H-transfer step from adsorbed CH3CH to the Ir(100) surface, CH3CH* → CH3C* + H* by r2SCAN+rVV10//rev-vdW-DF2 (remark: the same calculation in rev-vdW-DF2 missed its lab check) => E_TS − E_IS, with the adsorbed reactant as initial state 0.14 eV
monoclinic hafnium(IV) oxide in P21/c, no. 14, Ta replacing Hf complexed with Ba replacing Hf, lowest-energy configuration for each charge state by HSE06 (remark: not checked against measurements) => minimum principal component of the elastic dipole tensor, charge state -1, Fermi level at the valence band maximum (positive for expansion) 14.2 eV, intermediate principal value of the elastic dipole tensor (positive = expansive) for charge state -1, Fermi level at the VBM 22.5 eV, P_1 in the -1 charge state for E_F = E_v (elastic dipole principal values ordered P_1 ≥ P_2 ≥ P_3, positive for dilatation of the crystal) 32.7 eV
gallium aluminum nitride GaAl7N8 in Cm, no. 8, Nb replacing Al, atomically ordered alloy, substitution at the 4b Wyckoff site, 4 neighbouring N atoms, average site–N distance 1.89 Å by HSE06 (remark: less sure for a partly filled d or f shell; a charge may not be stable; the host's gap may be too narrow) => (0/1-) thermodynamic transition level above the valence band edge 5.12 eV, (0/1-) thermodynamic transition level below the conduction band edge 0.10 eV
bixbyite diindium trioxide in Ia-3, no. 206, native O interstitial complexed with W replacing In, charge +1, C1 symmetry, local vibrational mode: the 3rd highest of 5, mostly of atoms other than the defect's O by PBEsol at r2SCAN's lattice (remark: its lab check passed, but had no case like this) => harmonic vibrational frequency 666 cm⁻¹
S-covered Rh(111) at a coverage of 4.0 S atoms/nm², starting from the clean surface, removal of one surface atom as Rh(g), 0.75 nm^2 surface supercell by r2SCAN+rVV10 (remark: not checked against measurements; an upper bound; r2SCAN+rVV10's magnetism here may be an artefact) => lowest removal energy found among the sites, with any ligands supplied by the surface 7.51 eV
amorphous GaZnO_x (Ga/Zn = 1/5), Zn atom (bonded to 4 O; to 5 O without the defect; 3.90 Å from the defect) at an O vacancy (charge 0; the missing O was bonded to 4 Zn; nearest metals Zn at 1.5 Å, Zn at 1.7 Å, Zn at 2.4 Å, Zn at 2.9 Å and Zn at 3.0 Å) by HSE06 on r2SCAN geometries (remark: such values missed their lab check; a learned potential made the glass; includes a lasting rearrangement of the glass; the sign means little, as η is near 1) => ⁶⁷Zn NQCC (C_Q) -24.2 MHz
Ti3SiC2 (titanium carbosilicide) in P63/mmc, no. 194, H_{i} diffusion, highest saddle point for diffusion in the (001) plane, H coordinated by 2 Si and 1 Ti by r²SCAN => shortest H-Si interatomic distance 1.81 Å, shortest H-Ti interatomic distance 1.86 Å, d(H–nearest ideal Si site) 1.62 Å, H jump distance 2.03 Å
OH-terminated β-Ga2O3(010) with 5.8 terminal OH/nm² plus 5.8 bridging OH/nm², reaction O-H* + Ta(NMe2)5 → O-Ta(NMe2)4* + HNMe2 (first ligand exchange), periodic surface cell, 1.37 nm² by rev-vdW-DF2//r2SCAN+rVV10 (remark: r2SCAN+rVV10 missed its lab check on barriers; other bonds change too) => activation energy of the reverse reaction starting from the adsorbed products 0.60 eV
wurtzite gallium mononitride in P63mc, no. 186, Zn replacing Ga complexed with Be replacing Ga, charge -1, spin 1/2, about C1 symmetry, nucleus: Ga with 4 N at 1.94 to 1.97 Å, 3.45 Å from the atom with the most spin by PBEsol on HSE06 geometries (remark: the isotropic part lacks core polarization) => Fermi contact term for ⁶⁹Ga -19.4 MHz, axial hyperfine coupling constant b of ⁶⁹Ga (with A∥ = a + 2b) 0.56 MHz
wurtzite CdS in P63mc, Pt on Cd's site by r2SCAN+rVV10 with HSE06 band edges (remark: spin-orbit coupling matters here, and is left out; less sure for a partly filled d or f shell) => (1+/0) thermodynamic transition level above the valence band edge 0.88 eV, (1+/0) thermodynamic transition level below the conduction band edge 1.34 eV, (0/1-) thermodynamic transition level above the valence band edge 1.73 eV, (0/1-) thermodynamic transition level below the conduction band edge 0.50 eV
diamond-cubic Ge in Fd-3m, Bi on Ge's site next to Bi on Ge's site, at the measured lattice, charge 0 by r²SCAN (remark: such values missed their lab check; one k-point can split like atoms by about 0.3 eV) => mean initial-state Ge 2p binding energy shift of 3 atoms at 2.9 Å from the defect centre, relative to the pristine crystal -0.12 eV, mean initial-state Ge 2p binding energy shift of 3 atoms at 3.9 Å from the defect centre, relative to the pristine crystal -0.03 eV, mean initial-state Ge 2p binding energy shift of 3 atoms at 4.4 Å from the defect centre, relative to the pristine crystal -0.03 eV, mean initial-state Ge 2p binding energy shift of 2 atoms at 4.6 Å from the defect centre, relative to the pristine crystal 0.01 eV, mean initial-state Ge 2p binding energy shift of 2 atoms at 4.8 Å from the defect centre, relative to the pristine crystal 0.08 eV, mean initial-state Ge 2p binding energy shift of 3 atoms at 4.9 Å from the defect centre, relative to the pristine crystal 0.08 eV
the reaction Ru(acac)2(CO)2* → Ru(acac)2(CO)* + CO* on Al-terminated RuAl(100) precovered with 14.9 Al per nm², 1.61 nm² cell, acac: acetylacetonate by harmonic transition-state theory on RPBE//rev-vdW-DF2 (remark: the layer is metastable; may be too fast, as any rise to the separated fragments isn't counted) => log10 of the reactive uptake coefficient per gas-surface collision at T = 300 °C -18.8
the gas-phase protolysis Ta(CH3)(NH2)2Cl2 + NH3 → Ta(NH2)3Cl2 + CH4 by CCSD(T)//ωB97X-D3(BJ) (remark: the same calculation in ωB97M-V missed its lab check on transition metals' reaction enthalpies) => ΔH_rxn at 298 K -105.0 kJ/mol
MgZnO2 (Pmc21) with In on 6.25% of the Zn sites (1.3×10²¹ cm⁻³), ordered alloy, periodic array of neutral dopants, at the undoped r2SCAN lattice, no spin-orbit coupling by r²SCAN (remark: not checked against measurements) => VBM shift upon doping, with host-core alignment -0.044 eV, spectral weight retained by the valence band edge 95 %, VBM weight on In 0.1 %, shift of the conduction band minimum on doping, referenced to the host atomic cores -0.234 eV, unfolded spectral weight of the conduction band minimum 96 %, percentage contribution of indium to the conduction band minimum (CBM) 12 %
single Cs atom on S-deficient freestanding monolayer 1T-HfS2, with a closest pair of S atoms removed from the top and bottom surfaces, at the transition state for crossing the sheet by r2SCAN+rVV10 => distance of the atom from the monolayer mid-plane 0.04 Å, net atomic charge of Cs from Bader analysis 0.73 e, Hirshfeld-partitioned spin magnetization on Cs 0.01 μ_B, net spin moment 1 μ_B, nearest-neighbor Cs–S distance 3.07 Å, nearest-neighbor Cs–Hf distance 3.20 Å
SiC (carborundum) in F-43m, no. 216, shear plane (001), shear direction [100], remaining stresses zero by r²SCAN (remark: this method missed its lab check) => normalized ideal shear strength τ_max/G 0.257
hydroxylated α-cristobalite SiO2(101) (single silanols, 4.9 OH/nm²), band of the Si-O stretch of OH bonded to Si (mixed with the motion of the slab's own bonds; bend of OH bonded to Si; 5 modes per cell) at the reacting site before the step O-Ru(C5H5)* + HCOOH → O-Ru(O2CH)* + CpH (earlier: RuCp2 binds at O-H and loses Cp as CpH), supercell cross-section 1.6 nm² by PBEsol => mean bond distance of the stretching bonds 1.640 Å
gaseous Ni(allyl)(hfac)⁻, doublet, anion of: (allyl)(hexafluoroacetylacetonato)nickel by B2GP-PLYP-D3(BJ)//ωB97X-D3(BJ) => electronic energy of the quartet relative to the doublet 0.89 eV
hexagonal boron nitride, N vacancy defect complexed with Be replacing B, at the measured lattice, charge +1, spin 1/2, about Cs symmetry, nucleus: B with 3 N at 1.42 to 1.45 Å, 2.53 Å from the atom with the most spin by HSE06 (remark: this charge is never the stable one) => ¹¹B nuclear quadrupole coupling eQV_zz/h 3.68 MHz, quadrupole asymmetry parameter 0.27, spin density integrated over the atom's Voronoi cell 0.006 electrons, spin-up minus spin-down s occupation in the atom's PAW sphere 0.005 electrons, p-orbital spin population in the atom's PAW sphere 0.003 electrons
IrO2 (iridium(IV) oxide) in P42/mnm, no. 136, interstitial P atom, lowest-energy site, P coordinated by 3 O, host Ir atoms relaxed off their lattice sites, P supplied by PH3 releasing H2 by r²SCAN (remark: not checked against measurements) => dissolution energy neglecting zero-point vibrations 1.70 eV, ZPE-corrected solution energy 1.58 eV
cubic Y2O3 in Ia-3, Bi on Y's site, charge -3, spin 1/2, on the Y site with 6 O at a mean 2.28 Å, about C1 symmetry by r2SCAN on HSE06 geometries (remark: this charge is never the stable one) => net spin magnetization summed over all Bi sites 0.48 electrons, net spin magnetization summed over all O sites 0.39 electrons, net spin magnetization summed over all Y sites 0.12 electrons
initially bare Si0.5Ge0.5(100), with buckled dimers (p(2×2)), after adsorbing 8.2 Br per nm², reaction 1/2 Br2(g) → Br(surface), 1.23 nm² cell by rev-vdW-DF2//r2SCAN+rVV10 (remark: r2SCAN+rVV10 missed its lab check on metals; a rebuilt layer, which a real surface needn't reach; one random arrangement of the alloy) => ΔE_r averaged over the coverage interval starting at 6.5 nm⁻² and ending at this coverage -0.84 eV
V_O carrying 2 extra F atoms near the amorphous Al2O3/orthorhombic Hf0.5Zr0.5O2(100) interface, in the amorphous Al2O3, 0.0 Å away from interface 1 by HSE06 (remark: one site in one model; a lower structure may be missing; not checked against measurements) => binding energy (positive if bound) relative to 2 separate atoms of interstitial F 6.0 Å into the orthorhombic Hf0.5Zr0.5O2 (Fermi level at mid-gap of orthorhombic Hf0.5Zr0.5O2) 4.30 eV
Al8SbAs7 in F-43m, no. 216, Cu replacing Al, ordered alloy, 16e site, 3 As + 1 Sb neighbours at a mean 2.49 Å by r²SCAN (remark: this charge state isn't settled) => QTAIM charge of the Cu atom with the defect in the 0 charge state 0.22 e